Compound, Space group, Case, Method, Result
Li6SbAs, P4/nmm, 2 + 2 superlattice, N12-SX, calculated energy band gap 1.15 eV
VTaC, R3m, -, HSE06, volume 12.3 A^3/atom
W3Fe5, P4/mmm, -, r²SCAN+rVV10, calculated energy band gap 0.00 eV
Ba3SrZn2As2Sb2, Pm, -, PBEsol, calculated minimum direct band gap 0.289 eV